Calculated properties

| compound | space group | case | theory | remark | electron affinity [eV] |
|---|---|---|---|---|---|
| NbOBr2 | - | Sb substituting for Nb in a sheet, 1 in 8 | r²SCAN | - | 5.13 |
| InGaSSe | - | Mg substituting for Ga in a sheet, 1 in 9 | HSE03 | doubtful | 5.14 |
| SrMgBiI | R-3m | sheet, 1 layer | HLE17 | - | 4.39 |
| Cd2MgCl6 | C2/m | two-dimensional (2D) nanosheet, 3 layers | TASK | - | 2.64 |
| LiTl2GaF6 | P-3m1 | (11-20) surface, 5.9 Å film | LDA | - | 2.62 |
| potassium monophosphide(100) slab | P2_12_12_1 | 6.0 Å film | HSE06 | - | 1.50 |
| HgMgI2 | - | thin film exposing the (11-20) face, about 8 Å thick (on the ordered crystal's own axes) | rMS-RPBEl | - | 2.69 |
| Cs2SeF4Cl2(101) slab | I4/m | 5.8 Å film | LDA | - | 3.19 |
| InMgLiO3(010) slab | Imm2 | 6.4 Å film | GGA-PBEsol | - | 3.21 |
| TiHfS2Se2 | Pm | two-dimensional (2D) nanosheet, 3 layers | r2SCAN+D3(BJ) | - | 5.62 |
| NaAg2TlSe2 | P-3m1 | (11-20) surface, 4.5 Å film | HISS+SOC | - | 2.93 |
| TlLi2AsS4(100) slab | I-42m | 16.5 Å film | TM | - | 4.25 |
| LaHCl2 | R3m | two-dimensional (2D) nanosheet, 1 layer | r2SCAN+D3(BJ)-ATM+SOC | - | 3.20 |
| CuAsSe2 | Pna21 | (100) surface, 11.4 Å film | GGA-PBEsol | - | 4.48 |
| ZrSnS4 | Imma | (110) surface, 5.1 Å film | LDA | - | 5.06 |
| RhMgRbCl6(11-20) slab | P312 | 6.2 Å film | TM | - | 5.67 |
| ScSe2 | - | Sc-site Y (YSc) in a sheet, 1 in 12 | r²SCAN | - | 4.36 |
| CdPb4S3Se2(11-20) slab | R3m | 8.3 Å film | r²SCAN | - | 3.17 |
| Al4GaAs3Sb2(100) slab | I-4m2 | 4.2 Å film | HISS | - | 3.52 |
| InGaAlP3 | Cmc21 | (110) surface, 11.6 Å film | HISS | - | 3.56 |
| Cd4MgTe5(11-20) slab | R3m | 6.9 Å film | HISS | - | 3.35 |
| MgCs2Br4(100) slab | I4/mmm | 13.4 Å film | r²SCAN | - | 1.70 |
| Pt2SSe3 | - | two-dimensional (2D) nanosheet | BEEF-vdW | doubtful | 4.82 |
| AgGaTe2 | R3m | (11-20) surface, 8.9 Å film | GGA-PBEsol | - | 4.32 |
| vacancy-ordered double perovskite Rb2PdBr6 | Fm-3m | (110) surface, 7.3 Å film | HSE06 | - | 5.21 |
| CdCu2SiS2Te2(110) slab | Fmm2 | 14.4 Å film | HSEsol | - | 4.09 |
| Ga3In2P4As(010) slab | Cm | 8.0 Å film | HSE06 | - | 3.77 |
| InSnSbTe4 | R3m | two-dimensional (2D) nanosheet, 1 layer | LDA | doubtful | 5.07 |
| InSbSSe2 | P3m1 | two-dimensional (2D) nanosheet, 3 layers | LDA | doubtful | 4.42 |
| ZnHgS2(100) slab | Pna2_1 | 10.2 Å film | HSE06 | - | 4.24 |
| Sc2O2ClBr | - | sheet | BLYP | doubtful | 4.00 |
| zinc metasilicate ilmenite(11-20) slab | - | 7.1 Å film | r²SCAN | - | 3.75 |